Task: estimate the SevenNet-0 (machine-learned potential) result for HfZrMo2 [Fm-3m].
Answer: lowest zone-center optical phonon frequency (negative if imaginary) 45.91 cm⁻¹

Q: What does r²SCAN give for Hf2RuCu [Fm-3m] (uniaxial strain ε = +1.6% along [110])?
A: The volume is 17.0 Å3/atom.

Q: What does r²SCAN+D3(BJ)-ATM give for BaZnLa2O5 [Immm] (remark: without LO-TO splitting)?
A: The highest optical phonon frequency at Γ is 674 cm⁻¹.

Q: What does r²SCAN+rVV10 give for SiC [P-6m2] (at 2 GPa)?
A: The ΔV/V is -5.561 %.